According to DFT-PBEsol, CoWGe (P3_112) has a mean density of states in a window of roughly ±0.2 eV centred on EF of 0.826 states/eV per atom.